Q: What does PBEsol on r2SCAN+rVV10 geometries give for an unsupported 6-cation-layer (001) slab cleaved from ferroelectric o-ZrO2 (Pca21) (polar axis c, 1×2 cell, with 2 × (OH⁻ added on the positive face and H⁺ added on the negative face), doped with 1 Y for Zr and 1 interstitial H per 53 Å² cell, dopants in the middle layers) (remark: not checked against measurements)?
A: The Y solution energy with bixbyite Y2O3 and H2O as sources and monoclinic ZrO2 as sink is -0.187 eV per Y.